Calculated properties

Crystal & Functional & Remark & Lowest-barrier direction's hop activation energy [eV] \\
\hline
one Pt adatom on strained Cu(111) (ε$_{xx}$ = ε$_{yy}$ = +1.5%) & RPBE & not checked against measurements & 0.048 \\